Computed values

Q: What does DFT-PBEsol give for the (100) surface of CoP in Pnma (12.5 Å film)?
A: The DOS within ~0.2 eV of EF is 0.582 states/eV per atom.

Q: What does PW91 give for the (010) surface of BeNi3Al2 in Cmmm (12.0 Å film)?
A: The DOS within ~0.2 eV of EF is 0.501 states/eV per atom.